Simulation summary

Q: What does rev-vdW-DF2 give for HCOO on Mo(321) with 1.2 preadsorbed C6H6 per nm² (periodic surface cell of 1.67 square nanometres)?
A: The shortest interfacial O–Mo bond, adsorbate O to surface Mo is 2.11 Å, the intra-adsorbate O–C bond length is 1.27 Å and the intra-adsorbate C–H bond length is 1.10 Å.